DFT results

Task: estimate the DFT (r2SCAN) result for the (100) surface of MgY2Ga2 (space group P4/mbm) (14.6 Å film).
Answer: mean distance to the nearest neighbour 2.820 Å, distance between the film's outermost nuclei 13.47 Å and shortest distance between two atoms 2.586 Å

Task: estimate the DFT (r2SCAN) result for monoclinic NiAl2 (1 0 0) (space group C2/m, No. 12) (d_slab = 6.4 Å).
Answer: mean distance to the nearest neighbour 2.535 Å, distance between the film's outermost nuclei 4.720 Å and shortest distance between two atoms 2.468 Å

Task: estimate the DFT (r2SCAN) result for hexagonal RhZn2Al6 (10-10) (space group P-62m, No. 189) (d_slab = 6.1 Å).
Answer: mean distance to the nearest neighbour 2.603 Å, distance between the film's outermost nuclei 4.650 Å and shortest distance between two atoms 2.553 Å

Q: What does DFT (PBEsol) give for hexagonal NiCu (10-10) (space group P6_3/mmc, No. 194) (d_slab = 8.6 Å)?
A: The mean distance to the nearest neighbour is 2.425 Å, the distance between the film's outermost nuclei is 7.354 Å and the shortest distance between two atoms is 2.353 Å.

Q: What does DFT (r2SCAN) give for the (100) surface of LaRuCoB2 (space group I-4m2) (11.3 Å film)?
A: The mean distance to the nearest neighbour is 2.183 Å, the distance between the film's outermost nuclei is 9.649 Å and the shortest distance between two atoms is 1.924 Å.

Task: estimate the DFT (r2SCAN) result for trigonal Y3AuZn2 (11-20) (space group P-3m1, No. 164) (d_slab = 10.0 Å).
Answer: mean distance to the nearest neighbour 2.958 Å, distance between the film's outermost nuclei 7.641 Å and shortest distance between two atoms 2.888 Å

Task: estimate the DFT (r2SCAN) result for tetragonal ScRh2Si (1 0 0) (space group I4/mmm, No. 139) (d_slab = 8.2 Å).
Answer: mean distance to the nearest neighbour 2.562 Å, distance between the film's outermost nuclei 6.839 Å and shortest distance between two atoms 2.525 Å

Task: estimate the DFT (PBEsol) result for monoclinic SrLaAgSe3 (0 0 1) (space group P2_1/m, No. 11) (d_slab = 9.7 Å).
Answer: mean distance to the nearest neighbour 2.807 Å, distance between the film's outermost nuclei 6.955 Å and shortest distance between two atoms 2.616 Å

Task: estimate the DFT (r2SCAN) result for tetragonal Pt2AgGa2 (1 0 0) (space group P4/mbm, No. 127) (d_slab = 11.1 Å).
Answer: mean distance to the nearest neighbour 2.594 Å, distance between the film's outermost nuclei 9.753 Å and shortest distance between two atoms 2.513 Å

Q: What does DFT (PBEsol) give for a (001) film of Hf2Pd2Au (~10 Å thick, indexed on the ordered crystal's axes, outermost Au replaced by Cu)?
A: The mean distance to the nearest neighbour is 2.666 Å, the height between the outermost atoms is 7.191 Å and the distance from a replaced site to the nearest atom of the rest of the film is 2.716 Å.

Task: estimate the DFT (PBEsol) result for hexagonal PuCl3 (0001) (space group P6_3/m, No. 176) (d_slab = 10.4 Å).
Answer: mean distance to the nearest neighbour 2.733 Å, distance between the film's outermost nuclei 8.702 Å and shortest distance between two atoms 2.663 Å

Task: estimate the hybrid DFT (HSE06) result for monoclinic CdZn4Se2Te3 (0 1 0) (space group Cm, No. 8) (d_slab = 6.3 Å).
Answer: mean distance to the nearest neighbour 2.518 Å, distance between the film's outermost nuclei 4.710 Å and shortest distance between two atoms 2.398 Å